First-principles data

Within optB88-vdW, Cu3Ta4 (space group P6/mmm) is found to have a density of states within about 0.4 eV of the Fermi level of 0.806 states/eV per atom.
Within GFN1-xTB (tight binding), a Sb(Se) center (site 3 of 3) in W3TaS5Se3 (space group P1) (1/6 substitution) is found to have a density of states within about 0.4 eV of the Fermi level of 0.389 states/eV per atom.
Within DFT-HSE06, a V(Bi)^{×} center in BiNi2Sc5 (space group I4/mcm) (supercell of 32 atoms) is found to have a density of states within about 0.4 eV of the Fermi level of 0.708 states/eV per atom.
Within HISS, C49 titanium disilicide is found to have a density of states within about 0.4 eV of the Fermi level of 0.202 states/eV per atom.
Within DFT-PBEsol, AlCu2Ba (space group C2/m) (remark: doubtful) is found to have a density of states within about 0.4 eV of the Fermi level of 0.602 states/eV per atom.
Within r2SCAN+D3(BJ), a Zr(Hf) center (site 3 of 3) in Ti2Hf5C7 (space group P-1) (1/10 substitution) is found to have a density of states within about 0.4 eV of the Fermi level of 0.136 states/eV per atom.
Within DFT-PBEsol, a Sn(Sb) center (8-fold site) in MnSrSb2 (space group P4/nmm) (1/16 substitution) (remark: not the ground state) is found to have a density of states within about 0.4 eV of the Fermi level of 0.745 states/eV per atom, a spin polarisation near the Fermi level of -13.22 %, a net spin moment of the cell of 27.4 μB and a largest spin moment on one atom of 3.399 μB.
Within DFT-r2SCAN, a vanadium-for-Sr substitution in distrontium cuprate (space group Immm) (1/10 substitution) (remark: doubtful: the cells may be in different spin or electronic states, so their differences needn't come from the stated change) is found to have a density of states within about 0.4 eV of the Fermi level of 0.110 states/eV per atom.
Zr2V3Cr (space group R-3m) was studied in mBEEF, where its density of states within about 0.4 eV of the Fermi level equals 1.326 states/eV per atom.
Within DFT (LDA), a V(C)^{×} center in NpB2C (space group R-3m) (supercell of 24 atoms) is found to have a density of states within about 0.4 eV of the Fermi level of 1.335 states/eV per atom, a spin polarisation near the Fermi level of 67.25 %, a net spin moment of the cell of 17.91 μB and a largest spin moment on one atom of 2.715 μB.
Within r2SCAN+rVV10, Cl substituting for N (site 1 of 4) in ZrTi6N7 (space group I4/mmm) (14.3% Cl) is found to have a density of states within about 0.4 eV of the Fermi level of 0.434 states/eV per atom.
Within HISS, Pd4VTi (space group C2/m) is found to have a density of states within about 0.4 eV of the Fermi level of 0.515 states/eV per atom.
Within DFT-HSE06, Ga3InZn4La2 (space group P-4m2) is found to have a density of states within about 0.4 eV of the Fermi level of 0.233 states/eV per atom.
Within DFT-r2SCAN, a Rh(Ni) center in dinickel boride (space group I4/mcm) (1/16 substitution) is found to have a density of states within about 0.4 eV of the Fermi level of 0.635 states/eV per atom.
A N(i)^{×} center in GaCuPd6 (space group P4/mmm) (supercell of 32 atoms) was studied in DFT-HSE06 (remark: doubtful: the cells may differ in a second way, such as a distortion that only some of them made, so their differences needn't come from the stated change), where its density of states within about 0.4 eV of the Fermi level equals 0.559 states/eV per atom.
A Sn(Al) center in AlNi5 (space group Cmmm) (1/6 substitution) was studied in DFT-PBEsol, where its density of states within about 0.4 eV of the Fermi level equals 1.240 states/eV per atom, its spin polarisation near the Fermi level equals -23.49 %, its net spin moment of the cell equals 6.775 μB and its largest spin moment on one atom equals 0.270 μB.